With ωB97M-V/SMD//B3LYP-D4, we obtain for the reaction in which H₂O₂ in water oxidizes the gallium–phosphorus bond of the GaP model cluster GaCl₂(H₂O)-PH₂ (extra explicit H2O: 3, etchant: 1 mol/L, reaction type: multistep oxidation) (remark: this method missed its lab check; includes the metal's uptake of water; the metal may hold too few waters) a relative Gibbs free energy of transition state 1 (H transfer, 25 °C, separated reactants = 0) of 67.7 kJ/mol, a Gibbs free energy of Int-1 referenced to reactants at infinite separation, bond whole, no new group besides water on the metal, T = 25 °C of 19.0 kJ/mol, a Gibbs free energy change from the free reactants to the second transition state (formation of the Ga–O bond and 3 hydrogen transfers) at 25 °C of 66.2 kJ/mol and a free energy of intermediate 2, with the bond unbroken and a new non-aqua ligand on the metal centre, relative to the isolated reactants at 25 °C of 19.2 kJ/mol.